When an O vacancy with 2 La in place of 2 Hf beside it (charge +2; 1.0 Å into the monoclinic HfO2 from the interface; nearest its centre are La at 1.7 Å, La at 1.8 Å and O at 2.1 Å) in a stack of monoclinic HfO2(001) on amorphous SiO2 is calculated with PBEsol on HSE06 geometries (remark: atoms' shifts narrowly missed their lab check; one small model of the interface), the defect-induced O 1s BE shift in the initial-state approximation (one atom, 2.1 Å from the defect center) is 0.55 eV, the defect-induced O 1s BE shift in the initial-state approximation (one atom, 2.5 Å from the defect center) is 0.71 eV, the defect-induced O 1s BE shift in the initial-state approximation (one atom, 2.6 Å from the defect center) is 0.39 eV, the defect-induced ΔEB(O 1s) (initial state, one atom 2.8 Å from the defect center, 3rd highest of 3 distinct values there) is 0.29 eV, the initial-state ΔBE(O 1s) due to the defect (single atom, 2nd highest ΔBE of 3 site types 2.8 Å from defect center) is 0.75 eV and the initial-state O 1s BE shift due to the defect for the atom with the highest of 3 distinct values 2.8 Å from its center is 1.33 eV.
We ran PBEsol on HSE06 geometries on a Si dangling bond (backed by three O) (charge 0; spin moment 1 μB; 3.3 Å into the amorphous SiO2 from the interface; nearest its centre are Si at 0.0 Å, O at 1.6 Å and O at 1.6 Å) in a stack of Si(001)–SiO₂ interface model 4 (remark: atoms' shifts narrowly missed their lab check; one small model of the interface) and found that its initial-state contribution to the defect-induced O 1s binding-energy shift ΔEB, averaged over 2 atoms at a distance of 3.4 Å from the defect center is 0.01 eV, its defect-induced O 1s BE shift in the initial-state approximation (one atom, 3.5 Å from the defect center) is 0.01 eV, its defect-induced O 1s BE shift in the initial-state approximation (one atom, 3.6 Å from the defect center) is 0.01 eV, its defect-induced O 1s BE shift in the initial-state approximation (one atom, 3.9 Å from the defect center) is 0.01 eV, its initial-state contribution to the defect-induced O 1s binding-energy shift ΔEB, averaged over 2 atoms at a distance of 4.0 Å from the defect center is 0.00 eV and its defect-induced O 1s BE shift in the initial-state approximation (one atom, 4.1 Å from the defect center) is 0.02 eV.
When an O vacancy (charge +2; 3.9 Å into the amorphous Al2O3 from the interface at the N face (000-1) of Al0.25Ga0.75N; nearest its centre are O at 1.1 Å, Al at 1.9 Å and O at 2.0 Å) in a stack of Al₀.₂₅Ga₀.₇₅N(0001)–Al₂O₃ interface structure is calculated with PBEsol on HSE06 geometries (remark: atoms' shifts narrowly missed their lab check; one small model of the interface; the glass has partly ordered; includes a wider rearrangement of the stack; atoms move off their sites), the defect-induced initial-state O 1s binding-energy shift for one atom 2.6 Å from the defect center (lower-valued of 2 site types at that distance) is 0.52 eV, the defect-induced ΔEB(O 1s) (initial state, one atom 2.6 Å from the defect center, higher of 2 distinct values there) is 0.92 eV, the defect-induced initial-state O 1s binding-energy shift for one atom 3.0 Å from the defect center (lower-valued of 2 site types at that distance) is -1.05 eV, the defect-induced ΔEB(O 1s) (initial state, one atom 3.0 Å from the defect center, higher of 2 distinct values there) is 0.85 eV, the defect-induced initial-state O 1s binding-energy shift for one atom 3.1 Å from the defect center (lower-valued of 2 site types at that distance) is 0.65 eV and the defect-induced ΔEB(O 1s) (initial state, one atom 3.1 Å from the defect center, higher of 2 distinct values there) is 0.72 eV.
When interstitial H (charge -1; 0.4 Å into the amorphous SiO2 from the interface; nearest its centre are H at 0.0 Å, Si at 1.6 Å and Zr at 2.1 Å) in a stack of orthorhombic Hf0.5Zr0.5O2(100) on amorphous SiO2 is calculated with PBEsol on HSE06 geometries (remark: atoms' shifts narrowly missed their lab check; one small model of the interface; the alloy is an ordered stand-in), the defect-induced O 1s BE shift in the initial-state approximation (one atom, 2.8 Å from the defect center) is -0.30 eV, the defect-induced Hf 4f BE shift in the initial-state approximation (one atom, 2.9 Å from the defect center) is -0.18 eV, the defect-induced O 1s BE shift in the initial-state approximation (one atom, 3.2 Å from the defect center) is -0.17 eV, the defect-induced initial-state O 1s binding-energy shift for one atom 3.3 Å from the defect center (lower-valued of 2 site types at that distance) is -0.76 eV, the defect-induced ΔEB(O 1s) (initial state, one atom 3.3 Å from the defect center, higher of 2 distinct values there) is -0.30 eV and the defect-induced initial-state Si 2p binding-energy shift for one atom 3.6 Å from the defect center (lower-valued of 2 site types at that distance) is -0.47 eV.